| Crystal | Space group | Theory | Remark | Formation energy per atom [eV per atom] |
|---|---|---|---|---|
| Ti6IrCu | I4/mmm | DFT (LDA) | doubtful: it includes the strain energy of another functional's geometry | -0.28 |
| TiCu4Cd | F-43m | RPA@r2SCAN | - | -0.07 |
| Ni5Co2Pt4 | Cm | DFT-HSE06 | doubtful: it includes the strain energy of another functional's geometry | -0.27 |
| ScAgMo2O8 | P-3m1 | DFT-HSE06 | - | -2.12 |
| InAl4AsPSb3 | Cm | DFT-r2SCAN | - | -0.36 |
| Li2HgBr4 | Ama2 | DFT (LDA) | doubtful: it includes the strain energy of another functional's geometry | -1.29 |
| CrRu2Rh6 | C2/m | r2SCAN+rVV10 | doubtful: it includes the strain energy of another functional's geometry | 0.01 |
| PdPt5B2 | Immm | MACE-MPA-0 (machine-learned potential) | - | -0.21 |